compound & functional & result \\
\hline
Al for Si in plane 2 (site 1, with 4 Si as neighbours) at a contact of amorphous Ti0.33Si0.67 on Si, sample 3 & a tunnelling model on r2SCAN (VASP, relaxed) & log₁₀(ρ$_c$ in Ω·cm²) -9.20 \\
S hopping along O-Si⁴⁺-S(for O) in amorphous SiO2, model A (around 79: Si-O-Si 137° and 138°) & HSE06 & formation energy (reference: atom in c-Si) 0.792 eV; hop reaction energy (E$_{FS}$ − E$_{IS}$) -1.61 eV; E$_{mig}$ 1.11 eV \\
copper Σ5(210) boundary with an interstitial sulfur impurity at site #1 & PET-MAD (a learned potential, grain ang: 16, relaxed ang: 12) & segregation energy per point defect -1.02 eV; excess volume per unit grain boundary area 1.27 Å \\
B substituting for Si in plane 4 (site 2, 4 Si neighbors) at the a-Ti$_{0.50}$Si$_{0.50}$/Si interface, sample 20 & HSE06 with spin–orbit coupling & segregation energy relative to the bulk -0.369 eV; change in electron Schottky barrier height 1.01 eV \\
insertion reaction of CClBr with the H$_3$Si–SiCl$_3$ σ bond & OrbMol (a learned potential, on PBE0 structures) & insertion TS energy relative to isolated reactants 1.60 kJ/mol; reaction energy ΔE -333.67 kJ/mol; S–T gap of the attacking species 76.16 kJ/mol \\
substitutional Ga on Si site 2 (2 Ge and 2 Si neighbors) in layer 2 of the a-Ti$_{0.50}$(Si,Ge)0.50/Si$_{0.5}$Ge$_{0.5}$ interface (sample 3) & a tunnelling model on HSE06 (our DFT code, unrelaxed) & log₁₀(ρ$_c$ in Ω·cm²) -9.12 \\
Si hopping along O-Si⁴⁺-O at a Si(110)/SiO2 interface, model D (around 7: Si-O-Si 127° and 159°) at -3.0% strain & PET-MAD (a learned potential) & hop reaction energy (E$_{FS}$ − E$_{IS}$) 1.24 eV; E$_{mig}$ 1.24 eV \\
P-doped Cu Σ11(332) GB (interstitial site 1) & LDA (Quantum ESPRESSO, on a learned potential's structure) & segregation energy per point defect -0.228 eV; GB energy 0.778 J m⁻² \\
In substituting for Si in plane 4 (site 1, 4 Si neighbors) at the a-Ti$_{0.50}$Si$_{0.50}$/Si interface, sample 11 & HSE06 with spin–orbit coupling & segregation energy relative to the bulk -0.951 eV; change in electron Schottky barrier height 0.456 eV \\
O/Co(0001) at +2% strain & BEEF-vdW (VASP) & E$_{ad}$ of O at 1/4 ML coverage -2.64 eV; adsorption energy E$_{ads}$ of the O added between 1/4 and 1/2 ML -1.79 eV; Δφ(θ = 1/4 ML) 0.59 eV; perpendicular O–substrate stretch at θ = 1/4 ML 462 1/cm \\
Ir Σ3(112) grain boundary with Si substituted at the loose site & PET-MAD (a learned potential) & segregation energy per point defect -0.294 eV; excess volume per unit grain boundary area 0.817 Å \\
phosphorus migrating along Si⁰-Si²⁺-O (entry 30, with 2.35 Å Si-Si bond and 138° Si-O-Si angle) at the model E interface between (110) silicon and SiO$_2$ & HSE06 & formation energy (reference: atom in c-Si) 4.82 eV; hop reaction energy (E$_{FS}$ − E$_{IS}$) -2.39 eV; E$_{mig}$ 0 eV \\